Calculated properties

Compound; Space group; System; Theory; Result; experiment
RbAgSi2; P4/mmm; -; r²SCAN; "theoretical density 2.231 g cm⁻³; mean distance to the closest neighbouring atom 2.588 Å; length of lattice vector a 5.214 Å; lattice parameter c 6.832 Å; avg. 1NN shell distance (Si site) 2.072 Å"; -
Sr2BiSbO6; R-3; -; HSE06; "theoretical density 6.784 g cm⁻³; mean distance to the closest neighbouring atom 2.127 Å; length of lattice vector a 5.988 Å; lattice parameter c 14.24 Å; Bi–neighbour distance averaged over the 6 closest atoms 2.327 Å; Sb–neighbour distance averaged over the 6 closest atoms 1.992 Å"; -
MgZn2Te3; Cmc21; -; r²SCAN; "theoretical density 4.914 g cm⁻³; mean distance to the closest neighbouring atom 2.675 Å; length of lattice vector a 13.21 Å; unit-cell edge length b 7.627 Å; lattice parameter c 7.214 Å; mean bond length between the Te site and its 4 nearest neighbours 2.701 Å"; -
RbLiHgTe; F-43m; -; HSE06; "theoretical density 5.343 g cm⁻³; mean distance to the closest neighbouring atom 3.489 Å; length of lattice vector a 8.056 Å; mean bond length between the Li site and its 8 nearest neighbours 3.489 Å"; -
zinc-blende BeO; -; +3% (001) biaxial strain; r²SCAN; "theoretical density 2.930 g cm⁻³; mean distance to the closest neighbouring atom 1.665 Å; shortest Be nearest-neighbour distance 1.665 Å; d_max from Be to its first coordination shell 1.665 Å; lattice strain Δd/d0 of the (001) planes -2.703 %"; unstrained BeO (bromellite, wurtzite type, P63mc): density = 3.017 g/cm³
TaTiSi4; F222; -; r²SCAN; "theoretical density 6.648 g cm⁻³; mean distance to the closest neighbouring atom 2.533 Å; Ti–neighbour distance averaged over the 10 closest atoms 2.687 Å; Ta–neighbour distance averaged over the 10 closest atoms 2.693 Å"; -
CsRbHOBr; Cm; -; PBEsol; "theoretical density 3.741 g cm⁻³; mean distance to the closest neighbouring atom 2.104 Å; length of lattice vector a 13.96 Å; unit-cell edge length b 4.412 Å; lattice parameter c 4.556 Å; ∠(a, c) of the conventional cell 94.36 deg"; -
TiZnIr2; P4/mmm; -; PBEsol; "theoretical density 14.87 g cm⁻³; mean distance to the closest neighbouring atom 2.632 Å; Ir–neighbour distance averaged over the 12 closest atoms 2.724 Å; Zn–neighbour distance averaged over the 12 closest atoms 2.724 Å"; -